Calculated properties

Within LAK on r²SCAN geometries, a Ga atom (neighbours O at 1.79, 1.84, 1.87 and 1.89 Å; nearest metal Zn at 2.90 Å; 4.47 Å from the defect) at an O vacancy (charge +1; the missing O was bonded to 1 Ga and 2 Zn; nearest metals Ga at 1.8 Å, Zn at 2.1 Å, Zn at 2.1 Å, Zn at 3.2 Å and Zn at 3.5 Å) in a-InGaZnO4 obtained at a quenching rate of 3 K ps⁻¹ (remark: not checked against measurements; a learned potential made the glass; the isotropic part lacks core polarization; this form is never the stable one in HSE06) is found to have a ⁶⁹Ga isotropic HFC constant of 69.2 MHz, a ⁶⁹Ga hyperfine tensor principal component with the smallest absolute value of 65.5 MHz, a gallium-69 principal hyperfine parameter A of intermediate magnitude of 65.7 MHz and a ⁶⁹Ga hyperfine principal value (largest in magnitude) of 76.3 MHz.
A Ga atom (neighbours O at 1.86, 1.87, 1.88 and 1.89 Å; nearest metal Ga at 3.00 Å; 2.06 Å from the defect) at an O vacancy (charge +1; the missing O was bonded to 3 Ga; nearest metals Ga at 1.7 Å, Ga at 1.9 Å, Ga at 2.1 Å, Ga at 2.8 Å and Zn at 3.1 Å) in amorphous Ga-Zn mixed oxide with a molar Ga-to-Zn ratio of 5:1 was studied in LAK on r²SCAN geometries (remark: not checked against measurements; a learned potential made the glass; the isotropic part lacks core polarization; this form is never the stable one in HSE06), where its ⁶⁹Ga isotropic HFC constant equals 36.4 MHz, its ⁶⁹Ga hyperfine tensor principal component with the smallest absolute value equals 32.3 MHz, its gallium-69 principal hyperfine parameter A of intermediate magnitude equals 32.8 MHz and its ⁶⁹Ga hyperfine principal value (largest in magnitude) equals 44.0 MHz.
A Ga atom (neighbours O at 1.86, 1.87 and 1.87 Å; H at 1.53 Å; nearest metal Ga at 2.95 Å; 1.53 Å from the defect) at an O vacancy holding one H (charge 0; as H on metal; the missing O was bonded to 3 Ga; nearest metals Ga at 1.8 Å, Ga at 2.0 Å, Ga at 2.1 Å, Ga at 3.2 Å and Ga at 3.4 Å) in Ga2O3 with an amorphous structure was studied in r2SCAN meta-GGA (remark: not checked against measurements; a learned potential made the glass; this method's Ga and In couplings were 30 to 70% too small in two measured radicals; the isotropic part lacks core polarization; this form is never the stable one in HSE06), where its ⁶⁹Ga isotropic HFC constant equals 220 MHz, its ⁶⁹Ga hyperfine tensor principal component with the smallest absolute value equals 208 MHz, its gallium-69 principal hyperfine parameter A of intermediate magnitude equals 209 MHz and its ⁶⁹Ga hyperfine principal value (largest in magnitude) equals 244 MHz.